Simulation summary

According to r2SCAN, VTiLa2O6 in No. 148 has a calculated smallest direct gap of 0.77 eV.
At the r2SCAN+U level, TcPaCrO6 in No. 149 shows a ρ_calc of 7.32 g cm⁻³ and a formation energy with respect to competing phases of 12 meV atom⁻¹.
At the r2SCANh level, NbLi2KO4 in No. 9 shows a net spin moment of 0.0 Bohr magnetons per atom.
At the HSE06 level, Hg2MoP2S2 in No. 156 shows a calculated electronic band gap of 0.0 eV.